- Ba4MnTaO8 [Cmmm]: r2SCAN+U and HSE06 clamped-ion dielectric permittivity ε(∞) 4.14, ε0 − ε∞ 15.9, optical refractive index 2.04, optical birefringence 0.060, below-bandgap Fresnel reflectance 0.116, optical polarizability 27.1 Å³ per formula unit
- cadmium manganite (CdMn₂O₄) [I4₁/amd, #141]: HSE06 clamped-ion dielectric permittivity ε(∞) 4.62, optical refractive index 2.15, optical birefringence 0.237, below-bandgap Fresnel reflectance 0.133, optical polarizability 11.0 Å³ per formula unit
- Ba3In2P4 [C2/c]: r2SCAN and r2SCAN+rVV10 clamped-ion dielectric permittivity ε(∞) 8.46, ε0 − ε∞ 9.70, optical refractive index 2.91, optical birefringence 0.225, below-bandgap Fresnel reflectance 0.238, optical polarizability 45.8 Å³ per formula unit
- Ag₂AlBSe₄ [I4̄, #82]: r2SCAN clamped-ion dielectric permittivity ε(∞) 7.03, ε0 − ε∞ 2.42, optical refractive index 2.65, optical birefringence 0.090, below-bandgap Fresnel reflectance 0.204, optical polarizability 27.9 Å³ per formula unit
- YScIn₂O₆ [R3, #146]: HSE06 clamped-ion dielectric permittivity ε(∞) 3.97, optical refractive index 1.99, optical birefringence 0.051, below-bandgap Fresnel reflectance 0.110, optical polarizability 15.4 Å³ per formula unit
- NH₄In(HPO₃)₂ [P6₃mc, #186]: r2SCAN and r2SCAN+rVV10 (remark: has imaginary modes) clamped-ion dielectric permittivity ε(∞) 2.57, optical refractive index 1.60, optical birefringence 0.068, below-bandgap Fresnel reflectance 0.054, optical polarizability 13.8 Å³ per formula unit, largest ωLO among the polar modes 3470 1/cm
- silver hexafluoroarsenate(V) (AgAsF₆) [P3̄1c, #163]: HSE06 clamped-ion dielectric permittivity ε(∞) 2.12, optical refractive index 1.46, optical birefringence 0.017, below-bandgap Fresnel reflectance 0.035, optical polarizability 7.30 Å³ per formula unit
- HgCdSe₂ [P4̄m2, #115]: HSE06 clamped-ion dielectric permittivity ε(∞) 8.04, optical refractive index 2.83, optical birefringence 0.034, below-bandgap Fresnel reflectance 0.229, optical polarizability 19.2 Å³ per formula unit